DFT results

Ru2CoSi [#216]
functional: MACE-MPA-0 (machine-learned potential)
enthalpy of formation: 0.02 eV per atom

Ni12AlAgCu2 [P-1], +3% biaxial strain in the (010) plane
functional: HSE12
calculated electronic band gap: 0.00 eV

LaLi5 [F-43m]
functional: PET-OMAD-S (machine-learned potential)
G_Hill: 4.23 GPa
VRH-averaged elastic modulus E: 11.62 GPa
C11: 19.13 GPa
C12: 13.20 GPa
C44: 5.38 GPa
isotropic Poisson ratio (VRH): 0.372

Pt7Pd [Fm-3m]
functional: LAK
near-Fermi-level density of states (DOS, window half-width ≈ 0.2 eV): 1.825 states/eV per atom